First-principles data

Co1 Pt1 Si2 [Pmc2_1] (+1.2% uniaxial strain parallel to [100]) was studied in PBE, where its lattice constant a equals 3.436 Å, its lattice constant b equals 5.937 Å, its lattice constant c equals 5.299 Å, its density equals 9.530 g/cm³, its mean distance to the nearest neighbour equals 2.309 Å and its shortest distance from Co to its first shell of neighbours equals 2.276 Å.

ordered Ge0.5Si0.5O2 [Cmmm] (constrained to the TiSiO4 lattice) was studied in PET-OMat-S+D3(BJ) (machine-learned potential) (remark: without LO-TO splitting), where its highest zone-center phonon frequency equals 799 cm⁻¹.

Within EAM (force field), Ag1 Al2 Ti1 [Fm-3m] is found to have a lowest optical phonon at the zone centre (negative if imaginary) of 129.8 cm⁻¹.

Within rev-vdW-DF2, Si6C5Ge [P3m1] (at 3 GPa) is found to have a density of states within about 0.4 eV of the Fermi level of 0.140 states/eV per atom.

Within PBE, Ag1 In3 Ni1 [P3m1] is found to have a volume of 21 Å³ per atom.

Within rev-vdW-DF2, Al1 C1 O1 Sc1 [R3m] (at 20 GPa) (remark: doubtful) is found to have a density of states within about 0.2 eV of the Fermi level of 0.094 states/eV per atom.

Within PBE, Al1 P1 Pt5 [P4/mmm] is found to have a density of states within about 0.2 eV of the Fermi level of 0.145 states/eV per atom.

Within PBEsol, LaAs [Fm-3m] (on the lattice of LaP) is found to have a mean distance to the nearest neighbour of 2.987 Å and a mean distance from the As site to its 6 nearest neighbours of 2.987 Å.

ordered CdS0.5Se0.5 [Pmn2_1] was studied in PBEsol, where its volume equals 26 Å³ per atom.

C3 In1 N6 Sc1 [R3c] was studied in PBE, where its calculated band gap equals 2.8 eV.

Within PET-OMat-S (machine-learned potential), As1 Cr1 S1 Y1 [P4/nmm] (remark: doubtful: it relaxed to a cell whose proportions differ from the given one's by over 8%) is found to have a volume of 21 Å³ per atom.

ordered SrS0.25Se0.75 [R-3m] was studied in PET-OMat-S (machine-learned potential), where its volume equals 30 Å³ per atom.

Within r2SCAN, Al3 N2 P1 [P3m1] is found to have a formation energy of -1.0 eV per atom.

Within MACE-MPA-0+D3(BJ) (machine-learned potential), tetragonal bismuthyl chloride [P4/nmm] (+1.5% uniaxial strain parallel to [110]) is found to have a lowest optical phonon at the zone centre (negative if imaginary) of 66.13 cm⁻¹.

Within PBEsol, HfSiC2 [P3m1] is found to have a mean electron effective mass of 0.58 electron masses.

dititanium carbide [Fd-3m] was studied in r2SCAN, where its formation energy equals -0.8 eV per atom.

Sr2PbTiO6 [P4mm] was studied in PBEsol, where its density equals 6.264 g/cm³, its mean distance to the nearest neighbour equals 2.094 Å, its lattice constant a equals 3.939 Å, its lattice constant c equals 8.992 Å and its shortest distance from Pb to another atom equals 2.093 Å.

Cd1 Mg2 Pb1 [F-43m] (constrained to the Li2CdPb lattice) was studied in PBE, where its density of states within about 0.2 eV of the Fermi level equals 0.368 states/eV per atom.

Within PBE, Cu1 Mn6 Pt5 [Pmmm] (ε_biax = -0.8% in the (010) plane) is found to have a volume of 15 Å³ per atom.

Within r2SCAN, B1 C1 V1 [P-6m2] (constrained to the MoBC lattice) (remark: doubtful: it relaxed to a cell whose proportions differ from the given one's by over 8%) is found to have a density of states within about 0.2 eV of the Fermi level of 0.493 states/eV per atom and a mean Fermi velocity of 3.660 10⁵ m/s.

Li2 Nb1 O6 V1 [Amm2] (constrained to the Li2TaNbO6 lattice) was studied in PBE (remark: doubtful), where its hole mass (harmonic mean over directions) equals 3.457 m_e.

Within HSE06@PBE, Sn4Ge4Se7Te [Pm] (+1% uniaxial strain along [100]) is found to have a calculated smallest direct gap of 1.137 eV.

ordered Sn0.125Ge0.125Si0.75 [Amm2] was studied in PBE, where its volume equals 23 Å³ per atom.

Within HSE06, O8 Si3 Zr1 [C2/m] is found to have a calculated smallest direct gap of 4.864 eV.